DFT results

- SiO2 on Si(110), Si atom (bonded to 2 O at 1.64 to 1.68 Å and 2 Si at 2.35 to 2.37 Å; 2.4 Å from the defect's centre; 0.9 Å into the Si from the interface) at a Si vacancy (charge 0; 1.0 Å into the Si from the interface) in a stack: r2SCAN ΔSCF on HSE06 geometries (remark: atoms' shifts narrowly missed their lab check; one small model of the interface; atoms move off their sites; the frozen core made Si's shifts 12% too large in test molecules) ΔEB(Si 2p) relative to the same atom in the defect-free system 1.05 eV